DFT results

- orthorhombic ordered Sc2Sn0.5Ge0.5O2 (No. 65): r2SCAN (remark: doubtful: the cell and its end members may not have kept one structure) mixing energy relative to Sc2SnO2 and Sc2GeO2 in the I4/mmm structure 2.869 meV atom⁻¹
- monoclinic ordered Bi2Se0.5Te2.5 (No. 10): r2SCAN+D3(BJ) median optical transition energy 2.304 eV